Calculated properties

1. interstitial H near the interface of SiO2 on 4H-SiC(1-100), 1.8 Å into the amorphous SiO2 from interface 2, bonded to 1 O at charge +1, bonded to 1 O at charge -1: r2SCAN meta-GGA (remark: one site in one model; involves a charge that breaks a bond of the interface's own; the H stays a proton, with its electrons on the stack's own atoms; the same calculation in HSE06 missed its lab check) +1/0 CTL referenced to the 4H-SiC VBM 0.33 eV, 0/-1 CTL referenced to the 4H-SiC VBM 1.13 eV